DFT results

According to r2SCAN+rVV10, a gain peak (mostly the O-H stretch of hydrogen-bonded OH bonded to Si) in the infrared difference spectrum (after less before, reacting groups only, field normal to the surface, 20 cm-1 line width) of the step O-H* + O-Si(nPr)Cl2* → (O)2Si(nPr)Cl* + HCl (earlier: Si(nPr)Cl3 binds at O-H and loses Cl as HCl) on amorphous SiO2 slab bearing 4.1 OH per square nanometer of surface (1.5 nm² cell) (remark: such values missed their lab check in r2SCAN+rVV10; one small patch, and a learned potential made the glass; the product may have lower forms) has an ω_harm of 3656 cm⁻¹.